DFT results

FePbGeTaO6 (#216) by SevenNet-l3i5 (machine-learned potential) (remark: doubtful: the cell and its end members may not have kept one structure) => ΔE_mix vs. Fm-3m FePb2TaO6 and Fm-3m FeGe2TaO6 14.07 meV/atom